[r2SCAN+rVV10] α-diarsenic tritelluride, Ag_{As} defect, Wyckoff position 4i, 6-fold coordinated by Te, average bond length 2.87 Å (remark: this charge state isn't settled): nearest-neighbour Ag–Te distance, charge state 0 = 2.78 Å, distance of the Ag atom from the lattice site, charge 0 = 0.11 Å, nearest-neighbour Ag–Te distance, charge state -1 = 2.71 Å, distance of the Ag atom from the lattice site, charge -1 = 0.29 Å, nearest-neighbour Ag–Te distance, charge state -2 = 2.80 Å, distance of the Ag atom from the lattice site, charge -2 = 0.12 Å